Crystal & Symmetry & Method & Remark & Excess enthalpy over a mechanical mixture of P4/mmm Pb$_{4}$STe$_{3}$ and P4/mmm Pb$_{4}$SSe$_{3}$ [meV atom⁻¹] \\
\hline
tetragonal Pb4STeSe2 & P4/mmm & MS1 & doubtful: it includes the strain energy of another functional's geometry & 8.556 \\